Computed values

amorphous HfO₂ film surface with an areal OH density of 6.7/nm², tetrakis(dimethylamido)hafnium adsorbed on a full inhibitor layer of (dimethylamino)dimethyl(3,3,3-trifluoropropyl)silane (bound by SiMe2(C2H4CF3)(NMe2) + H* → SiC5H10F3* + C2H7N; 1.7 per nm²), A = 1.19 nm² per cell | transition-state theory on r²SCAN+rVV10 (remark: not checked against measurements; one patch of a glass that a learned potential made; with estimated vibrations) | Arrhenius activation energy of molecular desorption at 250 °C: 0.68 eV | log10 of the prefactor of molecular desorption in s⁻¹ at 250 °C: 19.1 | decadic logarithm of the molecular desorption rate constant in s⁻¹ at 150 °C: 10.9 | decadic logarithm of the molecular desorption rate constant in s⁻¹ at 250 °C: 12.5